PBE run on NbSiCSn in Cm, on the lattice of GeSiCSn finished: density of states N(E) averaged over approximately E_F ± 0.4 eV = 0.456 states/eV per atom
PBEsol run on MoTi3Nb2N6 in P4/mmm finished: density of states N(E) averaged over approximately E_F ± 0.4 eV = 0.500 states/eV per atom
PBE run on CoNi3Cu2Sn6 in P-3m1 finished: density of states N(E) averaged over approximately E_F ± 0.4 eV = 0.513 states/eV per atom
LDA (VWN) run on Ga3As2Sb in P2/m finished: density of states N(E) averaged over approximately E_F ± 0.4 eV = 0.509 states/eV per atom
PBEsol run on Au3PdCu4Sn4 in Amm2, -2.25% uniaxial strain along [100], other dimensions held finished: density of states N(E) averaged over approximately E_F ± 0.4 eV = 0.290 states/eV per atom, applied uniaxial stress (σ > 0 for tension) = -4.699 GPa
PBE run on Co2OS in P-4m2, spins alternating (110) planes finished: density of states N(E) averaged over approximately E_F ± 0.4 eV = 1.248 states/eV per atom, largest local spin magnetic moment μ_spin = 0.000 μB, energy difference ΔE relative to the calculation started from ferromagnetic (FM) order = 22.96 meV per Co atom
vdW-DF-cx run on ZrTiV4Si12 in P2, +1.5% shear strain between [100] and [010] finished: density of states N(E) averaged over approximately E_F ± 0.4 eV = 0.369 states/eV per atom, energy difference ΔE with respect to the unstrained lattice = 1.092 meV atom⁻¹, shearing stress (τ) = 1.737 GPa
LDA run on MoFeCo2P2 in P-62m, +3% uniaxial strain along [0001] finished: density of states N(E) averaged over approximately E_F ± 0.4 eV = 0.824 states/eV per atom, spin polarization near the Fermi level = -17.21 %, largest local spin magnetic moment μ_spin = 1.877 μB
PBE run on NbW2MoSi8 in Cmmm, -1.5% biaxial strain in the (100) plane (remark: doubtful: the average over energy may be far from the value at the Fermi level itself, and can even change the other way) finished: density of states N(E) averaged over approximately E_F ± 0.4 eV = 0.224 states/eV per atom
r2SCAN+rVV10 run on WReS4 in P21/m, at 6 GPa finished: density of states N(E) averaged over approximately E_F ± 0.4 eV = 0.262 states/eV per atom
PBE+D3(BJ) run on VSeTe in P-6m2, P-6m2 order with 30% unlike pairs finished: density of states N(E) averaged over approximately E_F ± 0.4 eV = 0.648 states/eV per atom, spin polarization near the Fermi level = -22.73 %, largest local spin magnetic moment μ_spin = 0.778 μB
PBEsol run on TaVN2 in P-6, +5.4% shear strain between [1-100] and [11-20] finished: density of states N(E) averaged over approximately E_F ± 0.4 eV = 0.238 states/eV per atom, energy difference ΔE with respect to the unstrained lattice = 14.20 meV atom⁻¹, shearing stress (τ) = 8.156 GPa